Calculated properties

formula, symmetry, functional, cell volume per atom [Å^3/atom]
GdNbPt₆, Fm-3m, r2SCAN meta-GGA, 16.5
MgMoO₃(SeO₃), P2₁3, HSE06 hybrid DFT, 15.5
BaAc₂O₄, P6₃/mmc, r2SCAN meta-GGA, 19.4
UPtAs, C2/m, r2SCAN meta-GGA, 21.0
EuYClF₄, P4/nmm, r2SCAN meta-GGA, 17.5
ReP₃, Pnma, r2SCAN meta-GGA, 15.5
CsNa₂As, Fm-3m, r2SCAN meta-GGA, 28.6
elpasolite Cs₂NaScBr₆, Fm-3m, r²SCAN+rVV10, 33.1
BaSn(SO₄)₂, I-4, DFT (PBE), 14.3
chalcopyrite CuBS₂, -, r²SCANh, 14.1
Cu2Sb-type MnZnSb, -, r2SCAN meta-GGA, 19.0
Cs₃RbTe, Pm-3m, DFT (PBE), 86.4